Relaxed structures from a DFT study of interstitial Mn at the Frank partial of interstitial type in Si (Fd-3m)

They can include metastable forms and reference structures, such as a clean host or a free molecule. Learned potentials proposed many of the starting structures, and made any amorphous part.

The defect in the dipole's cell (MnSi624, net moment 3 μB), relaxed in r2SCAN:
625
Lattice="20.0514 -20.3168 -0.0005 20.2121 20.3168 -0.0013 0 0 15.3992" pbc="T T T"
Si 25.353 -12.417 0.017
Si 25.366 -10.079 0.048
Si 18.643 -9.767 0.024
Si 14.143 -9.124 0.016
Si 20.889 -9.034 0.037
Si 14.149 -6.741 0.05
Si 30.125 4.408 0.009
Si 25.583 6.806 0.048
Si 18.804 9.02 0.036
Si 25.59 9.2 0.009
Si 21.051 9.774 0.019
Si 14.323 10.05 0.05
Si 14.327 12.396 0.014
Si 27.652 -9.565 0.086
Si 27.645 -7.193 0.09
Si 20.907 -6.688 0.07
Si 29.917 -6.647 0.074
Si 23.182 -6.031 0.08
Si 16.385 -5.884 0.068
Si 29.913 -4.282 0.08
Si 23.211 -3.668 0.106
Si 16.398 -3.508 0.114
Si 25.492 -3.024 0.12
Si 11.805 -2.803 0.123
Si 18.679 -2.735 0.117
Si 21.07 2.748 0.117
Si 28.094 3.209 0.116
Si 23.355 3.529 0.109
Si 16.468 3.6 0.131
Si 23.354 5.914 0.063
Si 16.507 5.976 0.092
Si 9.783 6.545 0.123
Si 18.787 6.668 0.073
Si 12.049 7.123 0.107
Si 12.043 9.5 0.084
Si 25.432 -0.608 0.195
Si 18.738 -0.364 0.181
Si 21.022 0.375 0.175
Si 14.179 2.889 0.16
Si 9.762 4.152 0.173
Si 27.746 -0.69 0.287
Si 14.185 0.471 0.275
Si 11.92 -0.293 0.428
Si 29.235 1.19 0.587
Si 8.285 -1.331 1.477
Si 5.996 -1.131 1.604
Si 33.441 1.172 1.622
Si 33.555 -1.083 1.725
Si 5.939 1.129 1.661
Si 3.826 1.953 1.75
Si 22.056 18.353 1.743
Si 19.709 -19.146 1.766
Si 6.378 -4.749 1.85
Si 8.5 -3.621 1.848
Si 35.7 -1.91 1.765
Si 37.771 1.98 1.754
Si 22.114 16.013 1.843
Si 19.905 19.16 1.766
Si 24.114 -16.067 1.878
Si 17.553 -15.994 1.859
Si 19.748 -15.207 1.87
Si 26.442 -13.266 1.942
Si 13.107 -13.133 1.906
Si 19.751 -12.876 1.908
Si 15.288 -12.194 1.914
Si 21.986 -12.156 1.924
Si 15.289 -9.841 1.942
Si 10.819 -9.536 1.911
Si 10.859 -7.163 1.901
Si 33.297 -4.726 1.886
Si 35.584 -4.227 1.867
Si 31.157 1.545 1.936
Si 6.361 4.729 1.902
Si 33.358 4.868 1.902
Si 28.858 7.277 1.923
Si 22.204 9.035 1.946
Si 28.889 9.646 1.915
Si 24.428 9.905 1.93
Si 17.699 12.155 1.916
Si 24.429 12.262 1.893
Si 19.932 12.888 1.9
Si 26.61 13.245 1.876
Si 13.236 13.258 1.935
Si 19.919 15.22 1.859
Si 28.742 -10.467 2.017
Si 22.009 -9.823 1.959
Si 24.285 -9.207 1.976
Si 17.516 -9.003 1.955
Si 30.994 -7.531 2.01
Si 24.31 -6.848 2.002
Si 17.532 -6.643 1.99
Si 26.591 -6.245 2.019
Si 12.986 -6.012 1.979
Si 19.794 -5.879 2.001
Si 26.666 -3.851 2.032
Si 12.975 -3.581 2.039
Si 19.834 -3.515 2.036
Si 28.947 -3.197 1.995
Si 22.127 -2.796 2.042
Si 15.24 -2.73 2.046
Si 24.544 2.743 2.019
Si 19.911 3.528 2.037
Si 31.216 3.858 2.004
Si 19.934 5.892 1.999
Si 26.74 6.097 1.99
Si 13.118 6.194 2.036
Si 22.197 6.671 1.983
Si 15.397 6.821 2.012
Si 8.697 7.475 2.034
Si 15.413 9.185 1.976
Si 17.687 9.818 1.956
Si 10.959 10.413 2.012
Si 22.191 -0.414 2.097
Si 24.486 0.333 2.14
Si 17.593 0.422 2.112
Si 17.619 2.797 2.057
Si 10.798 3.148 2.133
Si 26.795 3.668 2.057
Si 13.08 3.79 2.075
Si 15.321 -0.338 2.171
Mn 29.026 -0.721 2.29
Si 10.875 0.715 2.429
Si 8.817 -0.064 3.339
Si 34.564 1.952 3.536
Si 5.011 -1.917 3.551
Si 7.14 1.596 3.58
Si 20.732 -18.344 3.692
Si 32.456 -1.564 3.707
Si 2.853 -1.155 3.657
Si 36.775 -1.135 3.67
Si 30.774 0.131 3.746
Si 2.82 1.155 3.673
Si 36.732 1.181 3.652
Si 18.871 18.362 3.684
Si 20.826 -16.004 3.788
Si 23.044 -15.27 3.805
Si 16.48 -15.219 3.799
Si 23.078 -12.958 3.845
Si 16.441 -12.894 3.831
Si 18.653 -12.093 3.84
Si 11.964 -10.184 3.842
Si 7.57 -7.667 3.812
Si 9.709 -6.514 3.816
Si 5.17 -4.204 3.765
Si 9.725 -4.129 3.798
Si 32.224 -3.874 3.821
Si 7.446 3.876 3.823
Si 34.527 4.245 3.804
Si 32.14 7.778 3.835
Si 27.741 10.292 3.84
Si 21.048 12.115 3.827
Si 23.258 12.93 3.814
Si 16.604 12.963 3.834
Si 16.62 15.281 3.789
Si 23.215 15.251 3.772
Si 18.836 16.017 3.777
Si 25.358 -12.407 3.868
Si 25.376 -10.067 3.899
Si 18.66 -9.751 3.875
Si 27.661 -9.546 3.938
Si 14.129 -9.137 3.87
Si 20.91 -9.007 3.887
Si 27.66 -7.168 3.943
Si 14.143 -6.75 3.902
Si 20.941 -6.654 3.919
Si 29.922 -6.589 3.95
Si 23.224 -5.97 3.928
Si 16.381 -5.887 3.918
Si 29.917 -4.197 3.937
Si 23.368 3.526 3.941
Si 29.962 4.324 3.902
Si 23.354 5.914 3.909
Si 16.508 5.976 3.939
Si 18.788 6.668 3.92
Si 29.984 6.68 3.873
Si 25.575 6.825 3.906
Si 18.804 9.02 3.883
Si 25.585 9.213 3.865
Si 12.044 9.503 3.934
Si 21.052 9.773 3.866
Si 14.324 10.05 3.897
Si 14.328 12.396 3.858
Si 23.292 -3.588 3.955
Si 16.397 -3.509 3.963
Si 25.595 -2.892 3.955
Si 11.803 -2.802 3.974
Si 18.679 -2.735 3.964
Si 25.735 -0.462 4.035
Si 18.745 -0.364 4.023
Si 21.033 0.374 4.01
Si 21.079 2.748 3.958
Si 14.18 2.887 4.008
Si 27.96 2.915 4.011
Si 16.469 3.6 3.978
Si 9.762 4.152 4.023
Si 9.783 6.545 3.974
Si 12.049 7.124 3.957
Si 14.184 0.47 4.122
Si 28.089 0.41 4.244
Si 11.918 -0.293 4.277
Si 8.279 -1.329 5.328
Si 5.99 -1.13 5.454
Si 5.934 1.129 5.51
Si 33.733 1.168 5.516
Si 31.47 1.441 5.541
Si 19.705 -19.145 5.606
Si 35.83 -1.947 5.619
Si 33.73 -1.096 5.584
Si 3.821 1.953 5.599
Si 37.767 1.983 5.591
Si 22.049 18.355 5.588
Si 19.896 19.16 5.607
Si 24.115 -16.067 5.726
Si 17.567 -15.991 5.714
Si 19.76 -15.203 5.722
Si 6.375 -4.745 5.702
Si 33.32 -4.737 5.738
Si 35.613 -4.249 5.721
Si 8.498 -3.619 5.699
Si 33.333 4.827 5.735
Si 24.426 12.265 5.746
Si 19.933 12.886 5.747
Si 26.607 13.249 5.73
Si 19.921 15.219 5.704
Si 22.113 16.015 5.689
Si 26.445 -13.264 5.791
Si 13.099 -13.167 5.75
Si 19.76 -12.871 5.759
Si 15.282 -12.207 5.76
Si 21.995 -12.147 5.773
Si 15.286 -9.852 5.789
Si 22.019 -9.811 5.808
Si 10.813 -9.535 5.766
Si 24.295 -9.189 5.824
Si 17.515 -9.006 5.802
Si 10.858 -7.163 5.753
Si 17.534 -6.645 5.837
Si 12.984 -6.013 5.83
Si 19.798 -5.876 5.846
Si 31.209 3.74 5.765
Si 6.361 4.73 5.751
Si 19.933 5.892 5.847
Si 26.727 6.093 5.841
Si 22.195 6.669 5.831
Si 28.828 7.294 5.795
Si 22.202 9.034 5.795
Si 15.415 9.183 5.823
Si 28.881 9.659 5.777
Si 17.688 9.818 5.803
Si 24.423 9.909 5.786
Si 17.7 12.156 5.761
Si 13.249 13.252 5.786
Si 28.746 -10.463 5.865
Si 31.003 -7.523 5.856
Si 24.322 -6.824 5.851
Si 26.603 -6.211 5.866
Si 26.65 -3.798 5.89
Si 12.973 -3.581 5.888
Si 19.84 -3.511 5.879
Si 28.924 -3.146 5.913
Si 22.136 -2.786 5.88
Si 15.238 -2.731 5.894
Si 22.207 -0.409 5.921
Si 24.509 0.344 5.934
Si 17.62 2.797 5.902
Si 24.512 2.75 5.882
Si 19.914 3.527 5.88
Si 26.748 3.657 5.903
Si 13.082 3.786 5.923
Si 13.12 6.189 5.882
Si 15.398 6.819 5.861
Si 8.699 7.478 5.883
Si 10.962 10.418 5.861
Si 15.32 -0.339 6.016
Si 17.592 0.421 5.952
Si 10.799 3.147 5.982
Si 28.846 -0.685 6.288
Si 10.873 0.714 6.279
Si 8.813 -0.062 7.189
Si 30.86 0.086 7.295
Si 5.002 -1.913 7.401
Si 7.133 1.595 7.431
Si 20.723 -18.345 7.542
Si 32.534 -1.576 7.503
Si 2.841 -1.156 7.508
Si 36.823 -1.14 7.546
Si 2.812 1.156 7.521
Si 36.821 1.174 7.538
Si 34.683 1.961 7.461
Si 20.831 -16.004 7.64
Si 16.479 -15.214 7.644
Si 5.167 -4.199 7.616
Si 9.723 -4.128 7.648
Si 34.526 4.252 7.646
Si 16.636 15.269 7.647
Si 23.212 15.255 7.622
Si 18.85 16.011 7.63
Si 18.907 18.354 7.551
Si 23.048 -15.27 7.655
Si 23.081 -12.957 7.693
Si 16.443 -12.893 7.678
Si 25.361 -12.404 7.715
Si 18.654 -12.092 7.687
Si 11.962 -10.203 7.687
Si 25.378 -10.062 7.746
Si 18.659 -9.752 7.722
Si 14.125 -9.147 7.716
Si 20.907 -9.01 7.735
Si 7.565 -7.663 7.666
Si 14.142 -6.757 7.749
Si 9.706 -6.513 7.667
Si 32.25 -3.873 7.662
Si 7.444 3.874 7.672
Si 29.968 4.218 7.696
Si 29.99 6.606 7.689
Si 32.131 7.752 7.673
Si 18.804 9.019 7.732
Si 25.58 9.207 7.717
Si 21.051 9.772 7.717
Si 14.328 10.044 7.747
Si 27.731 10.297 7.697
Si 21.046 12.115 7.677
Si 14.337 12.389 7.709
Si 23.254 12.935 7.665
Si 16.613 12.954 7.688
Si 27.664 -9.54 7.783
Si 27.661 -7.158 7.786
Si 20.933 -6.659 7.767
Si 29.925 -6.578 7.785
Si 23.212 -5.977 7.778
Si 16.379 -5.891 7.765
Si 29.939 -4.174 7.805
Si 23.259 -3.6 7.808
Si 16.395 -3.512 7.809
Si 25.545 -2.895 7.822
Si 11.803 -2.802 7.823
Si 18.677 -2.737 7.807
Si 21.025 0.374 7.839
Si 21.062 2.748 7.811
Si 27.912 2.848 7.83
Si 23.34 3.528 7.801
Si 16.473 3.599 7.827
Si 23.343 5.913 7.763
Si 16.509 5.974 7.789
Si 9.783 6.542 7.821
Si 18.788 6.666 7.77
Si 25.567 6.813 7.759
Si 12.052 7.114 7.802
Si 12.049 9.488 7.774
Si 25.54 -0.468 7.935
Si 18.741 -0.365 7.861
Si 14.182 2.887 7.857
Si 9.76 4.149 7.872
Si 14.185 0.47 7.97
Si 11.919 -0.294 8.126
Si 27.787 0.313 8.111
Si 8.275 -1.328 9.176
Si 31.386 1.384 9.22
Si 5.985 -1.13 9.305
Si 33.67 1.159 9.343
Si 33.718 -1.104 9.435
Si 5.927 1.13 9.362
Si 19.734 -19.148 9.479
Si 8.496 -3.617 9.549
Si 35.823 -1.946 9.472
Si 3.811 1.95 9.452
Si 37.805 1.984 9.477
Si 22.117 16.014 9.545
Si 22.057 18.354 9.452
Si 19.906 19.159 9.48
Si 24.112 -16.07 9.578
Si 17.567 -15.991 9.561
Si 19.759 -15.204 9.57
Si 26.442 -13.268 9.638
Si 13.091 -13.183 9.591
Si 19.759 -12.873 9.607
Si 15.274 -12.216 9.604
Si 21.993 -12.151 9.621
Si 15.28 -9.86 9.636
Si 10.813 -9.547 9.608
Si 17.509 -9.013 9.65
Si 10.858 -7.171 9.598
Si 6.372 -4.74 9.553
Si 33.328 -4.743 9.586
Si 35.619 -4.25 9.569
Si 31.201 3.683 9.582
Si 6.359 4.727 9.6
Si 33.318 4.808 9.573
Si 28.841 7.249 9.619
Si 22.199 9.034 9.648
Si 28.887 9.627 9.611
Si 24.419 9.912 9.634
Si 17.703 12.151 9.618
Si 24.423 12.268 9.595
Si 19.935 12.884 9.601
Si 13.253 13.245 9.632
Si 26.602 13.255 9.581
Si 19.925 15.217 9.561
Si 28.744 -10.47 9.708
Si 22.013 -9.817 9.656
Si 24.289 -9.199 9.672
Si 31.012 -7.555 9.675
Si 24.31 -6.836 9.698
Si 17.524 -6.653 9.685
Si 26.592 -6.23 9.713
Si 12.984 -6.017 9.676
Si 19.786 -5.885 9.694
Si 26.626 -3.822 9.732
Si 12.974 -3.584 9.736
Si 19.818 -3.522 9.73
Si 22.104 -2.798 9.734
Si 15.239 -2.732 9.742
Si 24.486 2.743 9.74
Si 19.911 3.526 9.738
Si 26.743 3.616 9.745
Si 19.931 5.892 9.7
Si 26.73 6.064 9.683
Si 13.12 6.188 9.733
Si 22.193 6.668 9.686
Si 15.399 6.817 9.711
Si 8.697 7.472 9.729
Si 15.417 9.18 9.675
Si 17.69 9.815 9.656
Si 10.965 10.395 9.693
Si 28.905 -3.186 9.761
Si 22.12 -0.419 9.786
Si 24.374 0.341 9.815
Si 17.593 0.42 9.8
Si 17.619 2.796 9.757
Si 10.799 3.146 9.831
Si 13.082 3.786 9.773
Si 15.321 -0.339 9.864
Si 28.813 -0.73 10.067
Si 10.876 0.713 10.128
Si 8.815 -0.062 11.037
Si 30.827 0.101 11.039
Si 5.007 -1.913 11.257
Si 32.481 -1.582 11.334
Si 7.137 1.596 11.278
Si 34.624 1.95 11.297
Si 20.727 -18.347 11.416
Si 2.848 -1.155 11.369
Si 36.793 -1.142 11.409
Si 2.816 1.156 11.386
Si 36.775 1.172 11.382
Si 18.885 18.357 11.413
Si 20.822 -16.006 11.493
Si 23.041 -15.275 11.506
Si 16.474 -15.22 11.488
Si 23.073 -12.965 11.544
Si 16.437 -12.899 11.523
Si 18.648 -12.1 11.534
Si 11.962 -10.205 11.532
Si 7.569 -7.669 11.507
Si 9.708 -6.514 11.511
Si 5.167 -4.199 11.47
Si 9.725 -4.128 11.495
Si 32.238 -3.89 11.5
Si 7.445 3.876 11.522
Si 29.98 4.194 11.527
Si 34.521 4.245 11.485
Si 29.999 6.59 11.526
Si 32.133 7.749 11.515
Si 27.74 10.287 11.53
Si 21.046 12.115 11.531
Si 23.255 12.933 11.518
Si 16.61 12.955 11.539
Si 16.633 15.271 11.499
Si 23.213 15.254 11.477
Si 18.846 16.012 11.482
Si 25.354 -12.418 11.564
Si 25.367 -10.08 11.593
Si 18.651 -9.76 11.57
Si 27.653 -9.565 11.629
Si 14.124 -9.149 11.563
Si 20.898 -9.022 11.583
Si 27.647 -7.193 11.629
Si 14.14 -6.758 11.597
Si 20.918 -6.673 11.615
Si 29.926 -6.67 11.601
Si 23.195 -6 11.626
Si 16.376 -5.894 11.615
Si 29.945 -4.31 11.584
Si 23.349 5.914 11.618
Si 16.508 5.975 11.641
Si 18.787 6.667 11.623
Si 25.574 6.817 11.597
Si 18.803 9.02 11.586
Si 25.584 9.208 11.557
Si 12.047 9.493 11.625
Si 21.05 9.773 11.57
Si 14.327 10.043 11.596
Si 14.335 12.387 11.56
Si 23.231 -3.624 11.654
Si 16.39 -3.515 11.661
Si 25.515 -2.942 11.666
Si 11.805 -2.802 11.672
Si 18.668 -2.74 11.661
Si 25.468 -0.516 11.749
Si 18.719 -0.367 11.723
Si 20.992 0.373 11.712
Si 21.066 2.747 11.672
Si 27.92 2.809 11.669
Si 14.18 2.888 11.709
Si 23.354 3.528 11.67
Si 16.469 3.599 11.68
Si 9.761 4.15 11.721
Si 9.783 6.543 11.671
Si 12.05 7.117 11.652
Si 14.189 0.47 11.821
Si 27.698 0.234 11.868
Si 11.922 -0.293 11.975
Si 8.284 -1.329 13.025
Si 31.331 1.391 13.007
Si 5.996 -1.129 13.156
Si 5.941 1.13 13.213
Si 33.613 1.155 13.186
Si 19.693 -19.146 13.335
Si 35.761 -1.937 13.33
Si 33.636 -1.107 13.294
Si 3.829 1.952 13.304
Si 37.75 1.977 13.334
Si 22.048 18.356 13.304
Si 19.893 19.16 13.334
Si 24.114 -16.068 13.428
Si 17.546 -15.997 13.414
Si 19.743 -15.213 13.422
Si 13.096 -13.175 13.434
Si 10.858 -7.166 13.445
Si 6.378 -4.748 13.401
Si 33.318 -4.745 13.43
Si 35.606 -4.247 13.417
Si 8.5 -3.62 13.398
Si 31.211 3.697 13.434
Si 33.325 4.814 13.412
Si 24.428 12.262 13.445
Si 26.609 13.246 13.427
Si 19.92 15.219 13.414
Si 22.112 16.015 13.396
Si 26.441 -13.267 13.49
Si 19.744 -12.885 13.458
Si 15.277 -12.214 13.451
Si 21.978 -12.169 13.472
Si 15.281 -9.858 13.485
Si 21.994 -9.839 13.506
Si 10.817 -9.539 13.453
Si 24.267 -9.234 13.521
Si 17.509 -9.014 13.499
Si 31.004 -7.553 13.54
Si 24.275 -6.883 13.546
Si 17.524 -6.653 13.535
Si 12.985 -6.014 13.526
Si 19.785 -5.889 13.546
Si 28.87 -3.444 13.502
Si 6.36 4.728 13.451
Si 26.741 6.085 13.518
Si 22.195 6.671 13.537
Si 28.862 7.261 13.458
Si 22.202 9.035 13.498
Si 15.414 9.184 13.527
Si 28.891 9.635 13.451
Si 17.687 9.818 13.508
Si 24.426 9.905 13.482
Si 17.698 12.156 13.471
Si 19.931 12.887 13.452
Si 13.245 13.243 13.48
Si 28.742 -10.471 13.562
Si 26.551 -6.304 13.56
Si 26.571 -3.926 13.566
Si 12.974 -3.582 13.587
Si 19.817 -3.524 13.581
Si 22.104 -2.806 13.587
Si 15.239 -2.731 13.595
Si 28.705 -1.102 13.608
Si 22.127 -0.423 13.641
Si 24.525 2.736 13.605
Si 17.616 2.797 13.608
Si 19.908 3.527 13.59
Si 26.788 3.65 13.569
Si 13.081 3.789 13.624
Si 19.932 5.892 13.551
Si 13.118 6.193 13.585
Si 15.397 6.82 13.563
Si 8.696 7.472 13.581
Si 10.962 10.397 13.551
Si 15.319 -0.338 13.721
Si 24.391 0.324 13.661
Si 17.59 0.421 13.663
Si 10.799 3.148 13.682
Si 10.879 0.714 13.978
Si 30.564 -0.124 14.559
Si 8.821 -0.065 14.888
Si 5.014 -1.916 15.102
Si 7.145 1.596 15.131
Si 20.732 -18.346 15.249
Si 32.366 -1.581 15.188
Si 2.856 -1.155 15.211
Si 2.82 1.155 15.226
Si 36.707 1.177 15.245
Si 34.534 1.949 15.158
Si 20.823 -16.006 15.34
Si 16.454 -15.226 15.344
Si 5.17 -4.203 15.316
Si 9.726 -4.131 15.346
Si 32.21 -3.898 15.338
Si 36.762 -1.137 15.255
Si 34.49 4.247 15.345
Si 23.215 15.252 15.324
Si 18.835 16.017 15.332
Si 18.861 18.362 15.261
Si 23.041 -15.274 15.356
Si 23.072 -12.964 15.394
Si 16.425 -12.902 15.378
Si 18.638 -12.106 15.387
Si 11.983 -10.156 15.383
Si 7.573 -7.674 15.356
Si 9.71 -6.518 15.362
Si 7.446 3.877 15.373
Si 30.068 6.735 15.385
Si 32.188 7.82 15.369
Si 27.745 10.281 15.38
Si 21.047 12.116 15.379
Si 23.258 12.931 15.365
Si 16.603 12.964 15.392
Si 16.619 15.282 15.353
